formula	space group	functional	bulk modulus [GPa]
Ca8Ni2Ag	P-1	DFT-r2SCAN	25